DFT results

Mg₂ZrO₄ [C2/m], neutral magnesium vacancy (V(Mg)), 42-atom host supercell, chemical potentials taken from the elemental phases | DFT-PBEsol | formation energy E_f 8.5 eV
HfTiFe2Ir2Ga2 [P-4m2], neutral Hf-on-Fe antisite, 32-atom cell, from the pure elements | MACE-MPA-0 (machine-learned potential) | formation energy E_f 0.8 eV